Computed values

neodymium gold zinc silicide Nd2AuZnSi2 (No. 187), under an applied pressure of 4 GPa / HSE03 (remark: doubtful: the run may have ended in a false, metastable or unconverged electronic or spin state) / V/N: 21.7 Å3/atom
As2Ga4NSb (No. 121), under an applied pressure of 0.5 GPa / PET-OMAD-S+D3(BJ) (machine-learned potential) / V/N: 19.5 Å3/atom
Pt2CuGa intermetallic (No. 123) / HSE12s / computed bandgap: 0.00 eV
barium molybdenum copper nitride Ba2MoCuN (No. 123) / r2SCAN / D(E) averaged from about 0.2 eV below to about 0.2 eV above E_F: 0.370 states/eV per atom / degree of spin polarisation around E_F: 9.31 %